Calculated properties

HSE06 on r2SCAN geometries run on amorphous InGaZnO₄ with a low mass density of 5.53 g cm⁻³, H atom (neighbours In at 1.69 Å (which has 4 O); nearest O at 2.55 and 2.58 Å) at an O vacancy holding two H (charge 0; as two H on metals; the missing O was bonded to 2 In and 2 Zn; nearest metals In at 2.0 Å, Zn at 2.2 Å, In at 2.3 Å, Zn at 2.5 Å and Zn at 3.5 Å) (remark: such values missed their lab check, which had only other elements; a learned potential made the glass) finished: quadrupole coupling C_Q of ²H = 0.067 MHz, field-gradient asymmetry η = 0.03